DFT results

Formula & Symmetry & System & Theory & Remark & Result \\
\hline
β-InSe & P6$_3$/mmc & isolated sheet, 2 layers & PBE+D3(BJ) & - & ionization energy 5.67 eV \\
ordered In$_{0.5}$Al$_{0.5}$P & R3m & (11-20) slab, 4.0 Å film & r²SCAN & - & surface energy 0.66 J m-2 \\
GaN & - & (10-10) thin film, about 14 Å thick, with In for the outermost Ga & GGA-PBEsol & - & EA 4.26 eV \\
corundum-type Lu$_2$S$_3$ & - & (0001) slab, 9.0 Å film & GGA-PBEsol & - & EA 4.71 eV \\
LiAlH$_4$ & P-43m & (110) slab, 14.2 Å film & LDA & - & ionization energy 6.85 eV \\
CdPSe3 & R-3 & S substituting for P, 12.5% S & TPSS & - & cell spin magnetic moment 1 μB; largest atomic spin magnetic moment 0.155 μB \\
C15 HfFe$_2$ & - & Mo substituting for Fe, 1 in 16 & GGA-PBE & - & mean density of states in a window of roughly ±0.4 eV centred on E$_F$ 0.802 states/eV per atom; spin polarization ratio near the Fermi energy -4.76 %; cell spin magnetic moment 24.32 μB; largest atomic spin magnetic moment 2.047 μB \\
Zr$_2$Ti$_2$VN$_5$ & Imm2 & - & GGA-PBEsol & - & average volume per atom 10.2 Å³ per atom \\
WMoS4 & R3m & neutral W vacancy, 24-atom cell, from the pure elements & vdW-DF-cx & doubtful: it includes the strain energy of another functional's geometry & E$_f$ 6.28 eV \\
In4AlP5 & I-4 & (100) surface, 9.3 Å film & GGA-PBE & - & nearest-neighbor distance averaged over all atoms 2.497 Å; film thickness (nucleus to nucleus) 9.463 Å; shortest interatomic distance 2.297 Å \\
In2GaP3 & P3m1 & neutral Ga-on-In antisite (site 1 of 4), 36-atom cell, from the pure elements & MACE-MPA-0 (machine-learned potential) & - & E$_f$ -0.37 eV \\
SnF2 & P41212 & (001) surface, 8.5 Å film & GGA-PBEsol & - & EA 2.08 eV \\
Mg$_2$CdZnO$_4$ & P4/mmm & neutral Mg antisite on the Cd site, 32-atom cell & GGA-PBE & - & mean outward NN displacement Δr around the defect -0.121 Å; maximum host-atom displacement 0.122 Å \\
naquite (FeSi) & - & (001) slab, 4.4 Å film & GGA-PBEsol & - & total magnetic moment per atom 0.74 μB/atom \\
BaSr$_2$Ti$_3$O$_9$ & P-3m1 & - & MACE-MPA-0 (machine-learned potential) & - & second-order elastic constant C$_{44}$ 101.4 GPa; Hill-averaged Poisson ratio 0.245; polycrystalline longitudinal sound velocity 7.725 km/s; speed of sound (shear waves, polycrystal) 4.487 km/s; Debye temperature from elastic constants 637.9 K \\
TaWSSe3 & P3m1 & neutral Ta-on-W antisite, 24-atom cell, from the pure elements & PET-OMAD-S (machine-learned potential) & doubtful: it includes the strain energy of another functional's geometry & E$_f$ -1.08 eV \\
HfZrSSe$_3$ & P3m1 & neutral missing Hf atom, 24-atom cell, from the pure elements & r²SCAN & doubtful: it includes the strain energy of another functional's geometry & E$_f$ 7.73 eV \\
ordered AlP$_{0.25}$As$_{0.75}$ & Cm & neutral P antisite on the As site (site 2 of 4), 32-atom cell, from the pure elements & MACE-MPA-0 (machine-learned potential) & - & E$_f$ -0.24 eV \\
ordered Mg$_{0.5}$Cd$_{0.5}$ & Pmma & (110) slab, 5.5 Å film & r²SCAN & - & workfunction 4.15 eV \\
Sc2CSe & R3m & (11-20) surface, 5.7 Å film & PBE0 & - & calculated band gap 2.09 eV \\
HfNbV$_2$O$_8$ & Pmmm & - & PBE+U & - & mean density of states in a window of roughly ±0.4 eV centred on E$_F$ 0.163 states/eV per atom; spin polarization ratio near the Fermi energy 89.66 %; largest atomic spin magnetic moment 1.560 μB \\
Hf$_2$ZrTiN$_4$ & I4/mmm & - & GGA-PBEsol & - & mean density of states in a window of roughly ±0.4 eV centred on E$_F$ 0.369 states/eV per atom \\
Co$_2$PtPdSi$_4$ & Pm & - & GGA-PBEsol & - & unit-cell edge length a 5.241 Å; lattice parameter b 3.394 Å; lattice parameter c 5.860 Å \\
InGaSSe & R3m & isolated sheet, 3 layers & MS2 & - & EA 4.58 eV \\
Al$_3$PSb$_2$ & Cm & - & PET-OMAD-S (machine-learned potential) & - & average volume per atom 25.8 Å³ per atom \\
Ge3Si3N8 & P-6 & neutral Si vacancy, 28-atom cell, from the pure elements & rSCAN & doubtful: it includes the strain energy of another functional's geometry & E$_f$ 11.98 eV \\
Ti$_4$NbN$_5$ & I4/m & (100) slab, 10.2 Å film & GGA-PBE & - & calculated band gap 0.00 eV \\
tetragonal MgF$_2$ & - & (101) slab, 5.2 Å film & HSE06@PBE & - & ionization energy 10.27 eV \\
ordered In$_{0.2}$Ga$_{0.8}$P & Cm & neutral missing Ga atom (site 3 of 4), 30-atom cell & GGA-PBE & - & calculated electronic gap between occupied and empty levels 0.000 eV \\
ordered Sn$_{0.125}$Si$_{0.375}$Ge$_{0.5}$ & P3m1 & neutral missing Ge atom (site 4 of 4), 32-atom cell & GGA-PBE & - & mean density of states in a window of roughly ±0.4 eV centred on E$_F$ 0.197 states/eV per atom \\
GeSiO4 & Cmmm & (010) surface, 12.2 Å film & r2SCAN+D3(BJ) & - & EA 4.94 eV \\
Sn3SeTe2 & P-3m1 & - & r²SCAN & doubtful: it includes the strain energy of another functional's geometry & formation enthalpy -0.30 eV/atom \\